DFT results

Calculations on the reaction Ru(CH2CHCHCH2)(PhEt)* → Ru(PhEt)* + CH2CHCHCH2* on Ru(10-15) precovered with 11.8 H per nm² (1.69 nm² cell, PhEt: ethylbenzene) with r2SCAN+rVV10//rev-vdW-DF2 (remark: the same calculation in rev-vdW-DF2 missed its lab check on clean surfaces' barriers) yield a TS energy vs. gas-phase reactant of -3.06 eV.
Calculations on the reaction CH3OH* → CH2OH* + H* on Rh(211) precovered with 1.7 acac per nm² (1.78 nm² cell, acac: acetylacetonate) with RPBE//rev-vdW-DF2 (remark: the barrier may be too high, as the path starts above the reactants' lowest state; any barrier to entering the layer is left out) yield a TS energy vs. gas-phase reactant of 0.37 eV.